formula  symmetry  functional  result
SnIn2Rh3Y3  No. 38  DFT (r2SCAN)  V_zz(In) -2.19 ×10²¹ V/m²; η_Q(In) 0.40; abs(C_Q) for In 41.0 MHz; highest pure quadrupole resonance frequency of indium 6.74 MHz; V_zz(Sn) -2.00 ×10²¹ V/m²; η_Q(Sn) 0.67
tetradymite-type Hf2PTe2  No. 166  r2SCAN+rVV10  V_zz(Hf) -7.03 ×10²¹ V/m²; η_Q(Hf) 0.00; abs(C_Q) for Hf 572 MHz; highest pure quadrupole resonance frequency of hafnium 123 MHz; V_zz(P) -1.04 ×10²¹ V/m²; η_Q(P) 0.00